Within GGA-PBEsol, CdPtSn in F-43m, No. 216 (same cell size and shape as MgPtSn) is found to have a C44 of 28.11 GPa, a Voigt-Reuss-Hill Poisson ratio ν$_{VRH}$ of 0.404, a polycrystalline longitudinal sound velocity of 3.797 km s⁻¹, a polycrystalline shear wave velocity of 1.526 km s⁻¹ and a Θ$_D$ (elastic) of 187.6 K. Within SevenNet-l3i5 (machine-learned potential), Ba$_2$Cl$_6$Sr in P-62m, No. 189 is found to have a C44 of 15.28 GPa, a Voigt-Reuss-Hill Poisson ratio ν$_{VRH}$ of 0.322, a polycrystalline longitudinal sound velocity of 3.765 km s⁻¹, a polycrystalline shear wave velocity of 1.928 km s⁻¹ and a Θ$_D$ (elastic) of 209.8 K.